{"compound": "HgVBr₃", "space_group": "P1̄", "method": "r2SCAN+U+rVV10", "EFG tensor eigenvalue Vzz for Hg [×10²¹ V/m²]": -1.11, "electric field gradient asymmetry η at the mercury nucleus": 0.50, "magnitude of CQ(Hg) [MHz]": 10.4, "highest NQR transition frequency for Hg [MHz]": 5.42}
{"compound": "SrAuGa2Ge", "space_group": "Imm2", "method": "r2SCAN", "EFG tensor eigenvalue Vzz for Au [×10²¹ V/m²]": -6.63, "electric field gradient asymmetry η at the gold nucleus": 0.87}
{"compound": "La₆CuAl", "space_group": "I4/mmm", "method": "r2SCAN", "EFG tensor eigenvalue Vzz for Cu [×10²¹ V/m²]": 0.24, "electric field gradient asymmetry η at the copper nucleus": 0.00, "magnitude of CQ(Cu) [MHz]": 1.28, "highest NQR transition frequency for Cu [MHz]": 0.638, "EFG tensor eigenvalue Vzz for Al [×10²¹ V/m²]": -0.06, "electric field gradient asymmetry η at the aluminum nucleus": 0.00}
{"compound": "SrPt₃Sn₂", "space_group": "P6/mmm", "method": "r2SCAN", "EFG tensor eigenvalue Vzz for Pt [×10²¹ V/m²]": 1.63, "electric field gradient asymmetry η at the platinum nucleus": 0.85}
{"compound": "BaMg₂PtSi", "space_group": "I4mm", "method": "r2SCAN", "EFG tensor eigenvalue Vzz for Pt [×10²¹ V/m²]": -28.0, "electric field gradient asymmetry η at the platinum nucleus": 0.00}
{"compound": "CuAuTe", "space_group": "C2/m", "method": "r2SCAN+rVV10", "EFG tensor eigenvalue Vzz for Au [×10²¹ V/m²]": 14.7, "electric field gradient asymmetry η at the gold nucleus": 0.70}
{"compound": "Sr₂PtSn₃", "space_group": "Fmmm", "method": "r2SCAN", "EFG tensor eigenvalue Vzz for Pt [×10²¹ V/m²]": 21.6, "electric field gradient asymmetry η at the platinum nucleus": 0.07}
{"compound": "CaLaPt", "space_group": "Amm2", "method": "r2SCAN", "EFG tensor eigenvalue Vzz for Pt [×10²¹ V/m²]": -33.7, "electric field gradient asymmetry η at the platinum nucleus": 0.32}